Br6 Cd1 Cs2 Hg1 in P$\bar{3}$m1 was studied in DFT-r2SCAN (remark: doubtful: it includes the strain energy of another functional's geometry), where its E$_{mix}$ (ref. CsCdBr$_3$ and CsHgBr$_3$, both P63/mmc) equals -0.069 meV per atom.